Calculated properties

r2SCAN predicts that Fe3CaGe2 (No. 194) has a plasma frequency of 4.37 eV, a rms Fermi velocity of 4.43 ×10⁵ m/s, a resistivity times mean free path of 14.0 ×10⁻¹⁶ Ω m², a lowest plasma frequency of 3.06 eV, a highest plasma frequency of 4.89 eV and a resistivity times mean free path along best axis of 11.6 ×10⁻¹⁶ Ω m².
r2SCAN+U predicts that CrFeMnO4 (No. 91) has a mean Bader charge (Mn) of 1.52 e, a mean Bader charge (Fe) of 1.88 e, a mean Bader charge (Cr) of 1.86 e and a mean Bader charge (O) of -1.31 e.
r2SCAN predicts that GaIrY (No. 62) has an energy of formation of -0.94 eV/atom.
r2SCAN gives ordered Ta3Ga0.5Al0.5 (No. 148) a computed band gap with spin-orbit coupling of 0.00 eV.
r2SCAN predicts that Ru2Sr5N6 (No. 15) has an energy of formation of -0.61 eV/atom.
r2SCAN+rVV10 gives C5H5ClNO4Re (No. 14) a mean Bader charge (N) of -1.36 e, a mean Bader charge (H) of 0.23 e, a mean Bader charge (Re) of 2.91 e, a mean Bader charge (C) of 0.24 e, a mean Bader charge (O) of -0.95 e and a mean Bader charge (Cl) of -0.12 e.
HSE06 gives RuZnAgF6 (No. 163) a sizes of the largest moments within atomic spheres (Ru) of 0.67 μB.
r2SCAN gives Na5Ho4Si4O16F (I-4) a field gradient Vzz (Si) of 1.29 ×10²¹ V/m², a field gradient's asymmetry (Si) of 0.28, a field gradient Vzz (F) of -4.34 ×10²¹ V/m² and a field gradient's asymmetry (F) of 0.00.
r2SCAN gives Fe2RuSi (Pmmm) a volume of 12.1 Å³/atom.
r2SCAN gives Sc4RuTe (P21/m) a resistivity times mean free path along worst axis of 45.4 ×10⁻¹⁶ Ω m².
r2SCAN predicts that BaSr2OsO8 (No. 10) has a field gradient Vzz (Ba) of 6.77 ×10²¹ V/m², a field gradient's asymmetry (Ba) of 1, a quadrupole coupling size (Ba) of 38.6 MHz, a highest NQR line (Ba) of 22.3 MHz, a field gradient Vzz (Sr) of 2.55 ×10²¹ V/m² and a field gradient's asymmetry (Sr) of 0.54.
r2SCAN+rVV10 predicts that NdSb2 (Cmce) has a mean interband ε2 from 800 to 2500 nm of 23.
r2SCAN+rVV10 gives PuHCl2 (No. 160) a net moment of 1.25 μB/atom.
r2SCAN+rVV10 gives ordered Ba0.5Ca0.5AgSb (No. 164) a states at Fermi level with spin-orbit coupling of 0.014 per eV per atom.
r2SCAN predicts that Zn5Ag5La2 (No. 47) has a states at the Fermi level of 0.50 per eV per atom.
r2SCAN+rVV10 gives ordered Ta0.5Nb0.5Te2 (No. 187) a nearest neighbours (Ta–Te) of 2.80 Å and a nearest neighbours (Nb–Te) of 2.81 Å.